v2-sregTM gives gadolinium cobalt germanide (GdCoGe3) in Fmm2 a net magnetic moment μ of 1.4 Bohr magnetons per atom.